Computed values

| Crystal | Symmetry | Functional | Imaginary part of the interband dielectric function at 0.5 eV | Imaginary part of the interband dielectric function at 0.75 eV | Imaginary part of the interband dielectric function at 1 eV | Imaginary part of the interband dielectric function at 1.25 eV | Imaginary part of the interband dielectric function at 1.5 eV | Imaginary part of the interband dielectric function at 2 eV |
|---|---|---|---|---|---|---|---|---|
| Ca3Pd2Pt | #123 | r2SCAN | 49 | 43 | 59 | 40 | 22 | 8.9 |